Calculated properties

Crystal	Space group	Case	Functional	Calculated band gap [eV]	observed
scandium bismuth selenide Sc5Bi4Se	-	(001)-oriented film, thickness t ≈ 15 Å (ordered-cell indices), Sb substitution at the outermost Bi sites	DFT (PBEsol)	0.00	-
Cs2ThCl6	Fm-3m	(111) surface, 12.3 Å film	TASK	5.99	-
triclinic InSb3S2Te4	P1	two-dimensional crystal, layer number N = 1	HISS	1.17	-
triclinic intermetallic Sr2Ca3Ir2	P-1	-	WC	0.00	-
hexagonal intermetallic CaMgAl	P-62m	(10-10)-oriented surface, 13.5 Å thick film	DFT (PBEsol)	0.00	-
trigonal Ac2S2Te	P-3m1	(11-20)-oriented surface, 4.8 Å thick film	DFT (PBEsol)	2.03	-
Pb2CdS3	Immm	(100) surface, 6.0 Å film	WC	0.00	-
monoclinic TlHfS2F	P21/m	(100)-oriented surface, 15.0 Å thick film	HISS+SOC	2.67	-
MgSc4Ag	-	(101) film, about 13 Å thick	PBEsol+SOC	0.00	-
hexagonal titanium gallium aluminum nitride Ti4GaAlN2	P-6m2	(11-20)-oriented surface, 5.9 Å thick film	DFT (LDA)	0.00	-
tetragonal intermetallic Sc5Au4In	P4/mmm	(110)-oriented surface, 9.5 Å thick film	hybrid DFT (HSE06)	0.00	-
monoclinic intermetallic Sc4Ir2CoNi	C2/m	-	hybrid DFT (HSE06)	0.00	-
hexagonal LaH3O3	-	(0001)-oriented surface, 9.5 Å thick film	DFT (r2SCAN)	4.61	-
monoclinic intermetallic PdNiSn4	P21/c	(010)-oriented surface, 7.0 Å thick film	DFT (PBEsol)	0.00	-
cubic intermetallic YScAgCu	F-43m	(110)-oriented surface, 9.7 Å thick film	hybrid DFT (HSE06)	0.00	-
tetragonal strontium aluminum oxide Sr3Al2O6	I4/mmm	-	hybrid DFT (HSE06)	3.68	Sr3Al2O6 (Pa-3): band gap = 6.3 eV
monoclinic intermetallic Ta5Mo2	C2/m	(001)-oriented surface, 21.5 Å thick film	DFT (PBEsol)	0.00	-
orthorhombic ordered AlP0.6Sb0.4	Imm2	(100)-oriented surface, 8.1 Å thick film	hybrid DFT (HSE06)	1.78	-
tetragonal intermetallic Hf5PtZn4	P4/mmm	(101)-oriented surface, 12.9 Å thick film	hybrid DFT (HSE06)	0.00	-
tetragonal magnesium zinc tungsten nitride MgZn2WN4	I-42m	(100)-oriented surface, 7.0 Å thick film	HISS	1.48	-
Zr2NiZn3	P63/mmc	(10-10) surface, 13.2 Å film	hybrid DFT (HSE06)	0.00	-
trigonal tungsten ruthenium nickel silicide W2RuNi2Si4	P3m1	-	HISS	0.00	-
tetragonal barium nickel oxide Ba2NiO4	I4/mmm	(001)-oriented surface, 12.9 Å thick film	DFT (r2SCAN)	0.00	-
WSi2C3	I-4m2	(100) surface, 9.3 Å film	DFT (PBEsol)	0.00	-
cubic intermetallic WPd12	Im-3	(001)-oriented surface, 11.0 Å thick film	rev-vdW-DF2	0.00	-
monoclinic scandium indium aluminum nitride ScInAlN3	C2/c	-	TPSS	1.96	-
YScPd	Pnma	-	hybrid DFT (HSE06)	0.00	-
monoclinic Ba2GeO2Te2	P21/m	-	HSE12s	1.46	-
rhombohedral Sb	-	-	hybrid DFT (HSE06)	0.00	Sb (amorphous): band gap = 0.1 eV
hexagonal Zr4SnPN2	P-6m2	-	HSE12s	0.00	-
SrCaGe	P4/nmm	(100) surface, 12.2 Å film	HISS	0.44	-
orthorhombic beryllium mercury sulfide BeHgS2	Pmn21	(010)-oriented surface, 15.3 Å thick film	DFT (PBEsol)	1.21	-